DFT results

We ran PBE on InVO4 in Cmmm, No. 65 and found that its formation energy is -1.85 eV/atom.

When cubic BAs (+0.5% biaxial strain in the (001) plane) is calculated with GFN1-xTB (tight binding), the energy relative to the unstrained cell is 0.656 meV/atom and the mean in-plane stress, positive in tension is 1.577 GPa.

When In6Sb5N in P31m, No. 157 (-3.6% biaxial strain in the (0001) plane, other dimensions held) is calculated with r2SCAN, the mean distance to the nearest neighbour is 2.498 Å, the shortest distance from N to its first shell of neighbours is 2.154 Å and the longest distance from N to its first shell of neighbours is 2.179 Å.

When Cd2Zn2S3Te in P3m1, No. 156 is calculated with PET-OMat-S (machine-learned potential), the volume is 25.3 Å³/atom.